Computed values

At the r2SCAN+rVV10 level, C10H10Br2HgN6O2 (P-1) shows a me* of 8.70 mₑ.
At the r2SCAN level, KAmNb4O12 (Amm2) shows a me* of 10.00 mₑ.
At the r2SCAN+rVV10 level, In4GeSb2Te (I-42m) shows a me* of 0.02 mₑ.
According to r2SCAN, Ba5GaRh2O11 (Pnma) has a me* of 11.00 mₑ.
At the r2SCAN level, Sr2YAg5S6 (C2/m) shows a me* of 0.48 mₑ.
At the r2SCAN+rVV10 level, CsS2 (I-42d) shows a me* of 2.00 mₑ.
According to r2SCAN, Cs3Rb4AgF8 (C2/m) has a me* of 0.66 mₑ.
At the r2SCAN level, In2SiF6 (P-3m1) shows a me* of 0.76 mₑ.
At the r2SCAN level, ordered LiCdSb0.5P0.5 (R3m) shows a me* of 0.08 mₑ.
According to r2SCAN+rVV10, RaCaCl4 (P2/c) has a me* of 0.42 mₑ.
At the r2SCAN level, K2CrH5 (P4/mmm) shows a me* of 0.96 mₑ.
At the r2SCAN level, NaMoO2(PO4) (P21/c) shows a me* of 10.00 mₑ.